| crystal | case | functional | remark | equilibrium charge state at E<sub>F</sub> = E<sub>VBM</sub> of Si [e] | most stable charge state for a Fermi level at the Si conduction-band edge [e] |
|---|---|---|---|---|---|
| interstitial H near the HfO<sub>2</sub>/Si(001) interface | 0.1 Å into the amorphous HfO2 from interface 2, the lower (001) face of Si against HfO2, bonded to 2 Si at charge +1, bonded to 1 Si at charge -1 | TASK | one site in one model; shallow levels aren't counted | 1 | -1 |
| an O vacancy with added H near the interface of HfO2/SiO2 on Si(001) (model 2) | 0.8 Å into the amorphous SiO2 from interface 1, the upper (001) face of Si against SiO2 | r2SCAN | one site in one model; shallow levels aren't counted; the passivant doesn't stay bonded at the defect; its depth differs with its charge | 1 | -1 |